compound & symmetry & case & method & remark & result \\
\hline
amorphous GeO2 & - & reaction Ge-O + HF → Ge-F + H-O of one molecule with one Ge-O bond, at one 1.73 Å bond picked for a low transition state, with the attacked Ge bonded to 4 O, and the leaving O to 2 Ge at an angle of 130° to the bond & rev-vdW-DF2 on r2SCAN+rVV10 geometries & barely checked against measurements; a learned potential made the glass; other bonds change too; probably about 0.2 eV too low, to judge by coupled cluster on molecules; the attacked bond doesn't fully break & E(TS) − E(free molecule) − E(empty glass) -0.12 eV; ΔE‡ relative to the molecule's lowest minimum beside the bond 0.38 eV \\
amorphous In-Ga oxide (In:Ga = 1:2) & - & In atom (with a share of the trapped electrons; neighbours O at 2.13, 2.24 and 2.28 Å; nearest metal In at 2.94 Å; 1.91 Å from the defect) at an O vacancy (charge 0; the missing O was bonded to 4 In; nearest metals In at 1.9 Å, In at 2.1 Å, In at 2.2 Å, Ga at 3.3 Å and In at 3.6 Å) & LAK ΔSCF on r2SCAN geometries & not checked against measurements; a learned potential made the glass & E$_{B}$(In 3d) − ⟨E$_{B}$(In 3d, defect-free film)⟩ 0.03 eV \\
amorphous Si2N2O with 1.7 NH2, 3.4 OH and 3.4 NH per nm² & - & etch step (*NH)(*O)SiF2 + HF(g) + H2O(g) → (*O)SiF3···*NH2 + H2O(g) (HF adding across the Si-N back bond, with H2O as the proton's relay; once the site has reacted with 1 HF), at the Si that starts bonded to F at 1.58, F at 1.60, O at 1.62 and N at 1.68 Å, 1.18 nm² cell & transition-state theory on HSE06-D3(BJ)//r2SCAN+rVV10 & r2SCAN+rVV10 missed its lab check on barriers; a lower path may exist; its edge-sharing tetrahedra may be unusually reactive; one patch of a glass that a learned potential made; one site of one small amorphous model; the surface is metastable, as it has a lower form & log10 k (k in s⁻¹, reaction from the adsorbed state, 25 °C) -11.7; log10 k (k in s⁻¹, reaction from the adsorbed state, 250 °C) -1.7; log10 k (k in s⁻¹, reaction from the adsorbed state, 600 °C) 3.6 \\
gaseous tris(dimethylamino)silane (SiH(NMe2)3) & - & C atom (bonded to 3 H and N; one of 6 alike), free molecule & r2SCAN+rVV10 & - & minimum bond distance r$_{min}$(C–H) 1.09 Å; d$_{max}$(C–H) 1.10 Å; carbon–nitrogen bond length 1.45 Å \\
O_i in a-In$_{2}$O$_{3}$ & - & peroxide configuration when the defect charge is 0, one O coordinated to In at 2.16 and 2.22 Å, the other to In at 2.11, 2.33 and 2.53 Å & r²SCAN & a learned potential made the glass; not checked against measurements, and a related check on crystals missed; a single hole may be bound too weakly; one site in one model & effective correlation energy U_eff -0.18 eV \\
amorphous InGaZnO4 & - & O atom (bonded to 1 In and 2 Ga; 3.19 Å from the defect) at an O vacancy holding one H (charge +1; as H on metal; the missing O was bonded to 2 In and 2 Zn; nearest metals In at 2.0 Å, Zn at 2.2 Å, Zn at 2.2 Å, In at 2.6 Å and Zn at 3.2 Å) & HSE06 on r2SCAN geometries & such values missed their lab check; a learned potential made the glass; the sign means little, as η is near 1 & oxygen-17 quadrupolar coupling C_Q 4.98 MHz \\
alpha-quartz SiO2 & P3221 & C on O's site next to N on O's site, charge 0, spin 1/2, about C1 symmetry, nucleus: N with 1 C at 1.45 Å and 2 Si at 1.75 to 1.76 Å, part of the defect, 1.45 Å from the atom with the most spin & HSE & - & net p-electron spin within the atom's projector augmented-wave sphere 0.107 electrons \\
dissociation of adsorbed WO$_{2}$F$_{2}$ into adsorbed WOF$_{2}$ and O on W(110) & - & - & RPBE//rev-vdW-DF2 & this method puts whole depositions too far uphill & reaction energy with each species adsorbed separately -0.66 eV \\
the gas-phase dissociation AgBr⁻ → Ag⁻ + Br & - & - & ωB97M-V//ωB97X-D3(BJ) & not checked against measurements; includes a large, rough spin-orbit shift & reaction energy for dissociation at 0 K 3.22 eV \\
Ge monolayer on Si(001)-(2×1), bare except at the reaction site & - & reaction SnH2* → Sn* + H2(g) (elimination from an adsorbed fragment; the group's H leaves with one of its own H atoms) bridging neighbouring atoms of two dimers in one row (Ge and Ge), lateral cell area of 2.36 nm² & RPBE//r2SCAN+rVV10 & not checked against measurements; the surface rearranged as it relaxed & barrier height with respect to the start of the path 0.84 eV; backward barrier from the adsorbed products 1.10 eV \\
single As_Al defect in the first atomic layer of NiAl(110) (Al/Ni termination) & - & - & rev-vdW-DF2 & - & vertical position of As above the clean surface's outermost atoms 0.13 Å; off-centre displacement of the arsenic atom 0.13 Å; As–Ni NN distance 2.47 Å; As–Al NN distance 2.92 Å; Bader charge on As -0.30 e; maximum host-atom displacement 0.08 Å \\
bare (110) face of copper & - & reaction SiMe3(NMe2) → SiMe3* + NMe2* (SiMe3(NMe2) = (dimethylamino)trimethylsilane), 10 Pa gas pressure, 1.08 nm² cell & transition-state theory on r2SCAN+rVV10 & this method missed its lab check on sticking probabilities; a lower path may exist; the product can fall back, so it assumes a further step that takes 1 s; with estimated vibrations & log₁₀ of the net reaction rate per surface site (s⁻¹) at 150 °C, side reactions ignored -4.8; log₁₀ of the net reaction rate per surface site (s⁻¹) at 250 °C, side reactions ignored -4.2; log₁₀ of the net reaction rate per surface site (s⁻¹) at 350 °C, side reactions ignored -5.9; log₁₀ of the net reaction rate per surface site (s⁻¹) at 450 °C, side reactions ignored -7.2 \\
hydroxylated α-Al$_{2}$O$_{3}$(0001) surface with 15.3 bridging OH groups per nm² & - & C atom (in C3H8HfN; bonded to 3 H and N) of the adsorbed product of the step O-H* + (O)2Hf(NEtMe)2* → (O)3Hf(NEtMe)* + HNEtMe (earlier: Hf(NEtMe)4 binds at O-H and loses NEtMe as HNEtMe, then the grafted group loses NEtMe as HNEtMe to another O-H), surface coverage 0.73 nm⁻² & HSE06 ΔSCF on r2SCAN+rVV10 geometries & not checked against measurements; the product may have lower forms & C 1s binding energy shift vs. C bound to 3 H and N in gaseous TEMAH -0.92 eV \\
EtCp + O → cyclo[C(CHCH$_{3}$)CHCHCHCH] + OH (all species adsorbed on Ir(211)) & - & - & harmonic transition-state theory on optB88-vdW//rev-vdW-DF2 & the same calculation in rev-vdW-DF2 missed its lab check on barriers & common logarithm of the rate constant of the forward reaction in s⁻¹ per site, at 200 °C and unit coverages -3.1; common logarithm of the rate constant of the forward reaction in s⁻¹ per site, at 300 °C and unit coverages -0.3; common logarithm of the rate constant of the forward reaction in s⁻¹ per site, at 400 °C and unit coverages 1.6; common logarithm of the rate constant of the back reaction in s⁻¹ per site, at 300 °C and unit coverages -2.0 \\
amorphous In-Ga-Zn oxide (In:Ga:Zn = 1:3:6) & - & In atom (bonded to 6 O at 2.17 to 2.24 Å), defect-free, quenched sample 1 & LAK on r2SCAN geometries & such values missed their lab check, which had only other elements; a learned potential made the glass & ¹¹⁵In C_Q 78 MHz \\
Si–H bond cleavage in SiH* to form Si* and H* on Si-terminated IrSi(011) (axis convention b < a < c) & - & - & harmonic transition-state theory on RPBE//rev-vdW-DF2 & no saddle, as the path falls straight to the products & lg(k$_{fwd}$/s⁻¹) at 200 °C 8.9; lg(k$_{fwd}$/s⁻¹) at 300 °C 9.6; lg(k$_{fwd}$/s⁻¹) at 400 °C 10.1; common logarithm of the rate constant of the back reaction in s⁻¹ per site, at 300 °C and unit coverages 9.0 \\
(10$\bar{1}$0) surface of fluorinated wurtzite-type ZnO, 11.9 F atoms/nm² & - & reaction ZnH* + F* + SiH4(g) → ZnH2* + SiH3F(g) at a top Zn atom (originally bonded to 4 F and 1 O), A = 1.34 nm² per surface cell & HSE06-D3(BJ)//r2SCAN+rVV10 & not checked against measurements; a state may be metastable; the surface is metastable, as it has a lower form & reaction energy of the ligand's uptake -0.47 eV \\
t-HfO$_{2}$:Ca (P42/nmc) with 3.12% Ca on the cation sublattice and 1.56% charge-compensating V_O on the O sublattice & - & in-plane lattice fixed to the polar phase's (111) plane at -1% biaxial strain, most stable orientation of this phase, one Hf$_{31}$CaO$_{63}$ special quasirandom structure & r2SCAN+rVV10 & the tetragonal cell is distorted, and is tetragonal only on average & mean Z* of Ca 2.55 e; mean Z* of Hf 5.21 e; mean Z* of O -2.60 e \\
tetragonal rutile SnO$_{2}$ & - & Nb incorporated on the Sn sublattice, charge state +1, free-carrier scattering neglected, directionally averaged & PBEsol (partly with r2SCAN force constants) + T-matrix and Boltzmann transport & the same calculation in r2SCAN missed its lab check on dopants that give free carriers; the defect's scattering is probably a little low; the change in the bonds probably reaches beyond the atoms calculated & κ$_{L}$ at 300 K with 1 × 10¹⁷ defects/cm³ 38.4 W/(m·K); κ$_{lat}$(300 K) at a defect concentration of 1×10¹⁸ cm⁻³ 38.3 W/(m·K); κ$_{ph}$ (T = 300 K, n$_{def}$ = 1 × 10¹⁹ cm⁻³) 37.6 W/(m·K); κ$_{L}$ at 300 K with 1 × 10²⁰ defects/cm³ 33.3 W/(m·K); phonon thermal conductivity at 300 K and a defect density of 1 × 10²¹ cm⁻³ 20.3 W/(m·K) \\
gas-phase dissociative electron attachment e⁻ + TaMeCl3 → TaCl3 + CH3⁻ & - & - & PBE0-D3(BJ)//ωB97X-D3(BJ) & not checked against measurements; a ground state's spin is unsure & thermodynamic energy threshold E$_{thr}$ at 0 K 2.95 eV \\
amorphous In-Zn-O with In:Zn = 1:3 & - & O atom (bonded to 4 Zn; 3.80 Å from the defect) at interstitial H (charge -1; as a hydroxyl; nearest metals Zn at 2.0 Å, Zn at 2.2 Å, Zn at 2.6 Å, In at 2.6 Å and Zn at 2.7 Å) & LAK on r2SCAN geometries & such values missed their lab check; a learned potential made the glass; it may ionize in a larger cell; metals trap two of the electrons, and in HSE06 such forms are almost never as stable as charge +1 & oxygen-17 quadrupolar coupling C_Q 1.98 MHz \\
acid hydrolysis of the Si–C bond in the low-k organosilicate cluster model Si(OSiH$_{3}$)(OH)$_{2}$-CH$_{3}$ by aqueous H$_{3}$O⁺ & - & dissociative reaction path, 1 M etchant, 3 added explicit waters & LC-ωPBE-D3(BJ)/SMD//B3LYP-D4 & this method missed its lab check; the change with temperature is unreliable; probably too high, as the hydronium must stay beside the bond & log10 k (Eyring, per bond, k in s⁻¹, 80 °C, 1 M etchant) -15.3; log10 k (Eyring, per bond, k in s⁻¹, 160 °C, 1 M etchant) -11.9 \\
NH$_{2}$/H-terminated AlN(10$\bar{1}$0) (one NH$_{2}$ on each top-layer Al, one H on each top-layer N) & - & surface N atom (bonded to H and 3 Al; donating an H bond to N; 1.8 Å below the surface's top heavy atom; one of 6 alike) & r2SCAN ΔSCF on r2SCAN+rVV10 geometries & its lab check passed, but had no case like this & N 1s core-electron binding energy (CEBE) relative to vacuum after calibration to a single measured line 401.85 eV; ΔBE(N 1s) vs. the substrate peak 0.98 eV; N 1s initial-state shift vs. the substrate line 0.39 eV; ΔBE_final(N 1s) vs. substrate peak 0.59 eV \\
the gas-phase abstraction Ir(MeCp)(chd) + CH3 → Ir(cyclo[C(CH2)CHCHCHCH])(chd) + CH4 & - & chd: 1,3-cyclohexadiene & ωB97M-V//ωB97X-D3(BJ) & - & Eckart κ(T) for the highest transition state at T = 100 °C 12; Eckart κ(T) for the highest transition state at T = 200 °C 4.1; Eckart κ(T) for the highest transition state at T = 300 °C 2.5; Eckart κ(T) for the highest transition state at T = 400 °C 1.9 \\